Simulation summary

Formula, Symmetry, Case, Theory, Remark, Result, experiment
Be3SSe3Zn, "R3m, #160", -, RPBE, -, m_h* (harmonic average over directions) 0.404 m_e, -
BiSbTe3, R3m, -, r²SCAN+rVV10, -, m_h* (harmonic average over directions) 0.131 m_e, "BiSbTe3 (R-3m): hole mass = 0.14 m_e (single crystal, cyclotron mass, field normal to sample surface, p-type metallic sample, Shubnikov-de Haas oscillations)"
MoS4W, "Cm, #8", "nanosheet, layer number N = 1", DFT (LDA), -, m_h* (harmonic average over directions) 0.502 m_e, -
AlGaIn4P6, "Pm, #6", -, optB88-vdW, -, m_h* (harmonic average over directions) 0.165 m_e, -
SbScSe2Te, "R3m, #160", -, PBE+D3(BJ), -, m_h* (harmonic average over directions) 0.560 m_e, -
K5AuSb2, R-3m, -, DFT-PBE, doubtful, m_h* (harmonic average over directions) 0.876 m_e, -
Ge4STe3, "Pm, #6", -, rVV10, -, m_h* (harmonic average over directions) 0.172 m_e; G_VRH 18.80 GPa; E_VRH 47.56 GPa; max. Γ phonon freq. (computed cell) 228.1 cm⁻¹; VRH Poisson's ratio 0.265, -
In2SSe, "P-3m1, #164", "nanosheet, 2L", PBE+D3(BJ), -, m_h* (harmonic average over directions) 2.284 m_e, -
O3Sn2Zn, "C2/m, #12", -, DFT-r2SCAN, -, m_h* (harmonic average over directions) 0.825 m_e, -
AlGaIn2S6, "R3, #146", -, r²SCAN+D4, -, m_h* (harmonic average over directions) 0.671 m_e, -
GeO16Si6Sn, "C2/m, #12", -, DFT-r2SCAN, -, m_h* (harmonic average over directions) 1.294 m_e; excess enthalpy over a mechanical mixture of C2/m SnSi3O8 and C2/m GeSi3O8 12.83 meV/atom, -
Na2NbO6Ta, "P4/mmm, #123", -, revPBE, doubtful, m_h* (harmonic average over directions) 1.656 m_e, -
Ge4SeS3, R3m, -, DFT (LDA), doubtful: the gap is so narrow that the bands may be inverted, m_h* (harmonic average over directions) 0.217 m_e, -
alpha-Cl2Mg, -, -, GLLB-SC, -, m_h* (harmonic average over directions) 1.476 m_e, -
La2MgO4, "I4/mmm, #139", -, DFT-PBEsol, doubtful, m_h* (harmonic average over directions) 1.731 m_e, -
Hf2O8SiSn, "Pm, #6", -, DFT-PBEsol, -, m_h* (harmonic average over directions) 1.961 m_e; max. Γ phonon freq. (computed cell) 858.6 cm⁻¹, -
BiSbSeTe2, "R3m, #160", "nanosheet, layer number N = 1", LAK, "doubtful: differences from other cells or methods may come from unequal k-meshes, smearings or other settings", m_h* (harmonic average over directions) 0.308 m_e, -
MoO6W, "Pmn21, #31", "nanosheet, layer number N = 1", rVV10, -, m_h* (harmonic average over directions) 1.220 m_e, -
CdGeO7SiSn, "P1, #1", -, mBJ, doubtful, m_h* (harmonic average over directions) 2.381 m_e, -
OSn, "Pmn21, #31", "nanosheet, 3L", DFT (LDA), doubtful: this method may have relaxed the cell to another structure than the given one, m_h* (harmonic average over directions) 2.792 m_e, -
rhombohedral Br3Cr, -, "nanosheet, 2L", DFT (LDA), -, m_h* (harmonic average over directions) 2.473 m_e; highest spin magnetic moment among all atomic sites 2.774 Bohr magnetons, -
InS, "C2/m, #12", "nanosheet, 3L", PBE+D3(BJ), -, m_h* (harmonic average over directions) 1.291 m_e, -
Al5As3GaP2Sb, "Cm, #8", -, DFT-PBEsol, -, m_h* (harmonic average over directions) 0.275 m_e; excess enthalpy over a mechanical mixture of Cm Ga6P2As3Sb and Cm Al6P2As3Sb 9.370 meV/atom, -
HfZr2SSe5, Cm, -, PBE+D3(BJ), doubtful: the gap is so narrow that the bands may be inverted, m_h* (harmonic average over directions) 0.418 m_e, -